Simulation summary

We ran DFT-r2SCAN on the (10-12) face of GaN2Ti4 (P63/mmc) and found that its specific surface energy is 2.21 J m-2. When a dilute Au impurity in AgC3Ti4 (P63/mmc) is calculated with DFT-r2SCAN, the solution enthalpy ΔH_sol of gold is -0.93 eV, the enthalpy of solution of Au at saturation is -0.04 eV and the ΔV per Au atom is -1.8 Å³. When Cd2STe (Pmc21) is calculated with r2SCAN+rVV10, the formation energy from the elements is -0.63 eV atom⁻¹. When a neutral La vacancy in LaRhAs (I41md) (La-rich) is calculated with DFT-r2SCAN, the defect formation energy is 4.93 eV. We ran DFT-r2SCAN on the (211) face of Ir6La4O19 (I23) (remark: may be polar) and found that its specific surface energy is 1.40 J m-2. When the (011) surface of W2Si (Fddd) is calculated with DFT-r2SCAN, the electron work function is 4.30 eV. When the (101) face of S3SnSr (Pnma) is calculated with r2SCAN+rVV10, the specific surface energy is 0.62 J m-2. When the (0001) face of AsBi (R3m) is calculated with r2SCAN+D4, the specific surface energy is 0.45 J m-2. When MnO4SiZn (R-3) is calculated with r2SCAN+U, the formation energy from the elements is -2.43 eV atom⁻¹. We ran r2SCAN+rVV10 on scheelite-type NaO4Re and found that its mean atomic volume is 13.3 Å3/atom. When the (110) surface of zinc-blende GeSi (F-43m) is calculated with the study of adsorption in HSE06 (starting from r2SCAN's structures), the HSE06-calculated hydrogen adsorption energy ΔE_H is -0.46 eV. When the (110) face of CuY (Pm-3m) is calculated with RPBE, the RPBE adsorption energy of H is -0.656 eV, the ΔE_ads(CO) at the RPBE level is -1.24 eV and the difference in adsorption energy (H minus CO) calculated with the RPBE functional is 0.58 eV. We ran r2SCAN+rVV10 on Ga11TiSe30 (P1) and found that its B0 is 21 GPa. We ran DFT-HSE06 on CdMg2O3 (P-3m1) and found that its computed smallest direct band-gap energy Eg,dir is 3.87 eV and its computed fundamental gap including spin–orbit effects is 3.70 eV. When Cs2Cu3F10Ni (P-1) is calculated with r2SCAN+U, the formation energy from the elements is -2.28 eV atom⁻¹. When the (331) face of GdO (Fm-3m) is calculated with DFT-r2SCAN, the specific surface energy is 1.02 J m-2. When the (111) surface of TiTaSi (Fmmm) is calculated with DFT-r2SCAN (remark: on (111), with the saddle 0.85 eV below the gas), the H2O dissociation barrier starting from the gas-phase molecule at the r2SCAN level is 0.00 eV. When Ag2CeTe4Tl2 (C2/m) is calculated with r2SCAN+rVV10, the mean atomic volume is 30.3 Å3/atom. When the neutral Zn vacancy in S2SeZn3 (Cc) is calculated with r2SCAN+rVV10, the change in net spin moment caused by a single vacancy is 1.36 Bohr magnetons. When PdRh2Te6 (C2/m) is calculated with DFT-r2SCAN, the formation energy from the elements is -0.40 eV atom⁻¹. We ran DFT-r2SCAN on the (11-23) face of Al3NiZr2 (R-3m) and found that its electron work function is 4.02 eV. We ran PBE0 on F48Ge7MoPb8 (P-1) and found that its mean atomic volume is 16.3 Å3/atom. We ran DFT-r2SCAN on K2NaFeO3 (P-1) and found that its formation energy from the elements is -1.64 eV atom⁻¹. We ran DFT-r2SCAN on Nb4Zr (C2/m) and found that its mean atomic volume is 18.9 Å3/atom.